formula; symmetry; theory; enthalpy of formation [eV/atom]
As3 Cd2 Ge1 P1 Si1; P1; r²SCAN; -0.19
Cu1 Pd5 Ti2; I4/mmm; PET-OMat-S (machine-learned potential); -0.53